We ran HSE06 on Cs3TaSe2Po2 in Fmm2 and found that its calculated lowest direct bandgap is 2.347 eV.
When Hf2GeN4 in I-42d (-1.2% uniaxial strain along [001]) is calculated with r2SCAN, the static k value is 27.5.
We ran HSE06 on NaRbAu2 in P4/mmm and found that its calculated Eg is 0.00 eV.
When MoRu₂Zn in No. 225 (10 GPa) is calculated with PBEsol (remark: without LO-TO splitting), the highest-frequency Γ mode without LO–TO splitting is 248 cm⁻¹.
We ran GFN1-xTB (tight binding) on rhombohedral Bi2Te3 in R-3m (-1.5% uniaxial strain along [11-20]) (remark: without LO-TO splitting) and found that its highest-frequency Γ mode without LO–TO splitting is 177 cm⁻¹. In the lab, unstrained Bi2Te3 (R-3m) shows a highest zone-centre phonon of 134 cm⁻¹ (single crystal, 298 K, A1g Raman mode, bulk, Raman spectroscopy).
We ran r2SCAN on BaCaGa in No. 129 and found that its ΔHf is -0.34 eV/atom.
We ran AM05 on Mg2ZnS3 in P-3m1 and found that its average volume per atom is 17.1 Å^3/atom.
When Au₃SnBiSb in No. 63 is calculated with MACE-MPA-0 (machine-learned potential), the ΘD (elastic) is 114.1 K.
When Mn2N in P63/mmc (+3.6% biaxial strain in the (0001) plane, other dimensions held) is calculated with TPSS, the D(E) averaged from about 0.2 eV below to about 0.2 eV above EF is 0.926 states/eV per atom, the strain-induced change in total energy is 47.50 meV atom⁻¹ and the average in-plane stress (σxx + σyy)/2 (tensile > 0) is 22.65 GPa.
We ran DD-RSH-CAM on ordered Cd₀.₅Zn₀.₅Se₀.₅Te₀.₅ in No. 160 ((101̄0) in-plane biaxial strain of +0.8%) and found that its calculated lowest direct bandgap is 1.658 eV.
When Ag3Al in Pm-3m is calculated with r2SCAN, the average volume per atom is 16.6 Å^3/atom.
We ran PBEsol on Ti3NbC2N2 in Cmmm and found that its average volume per atom is 9.9 Å^3/atom.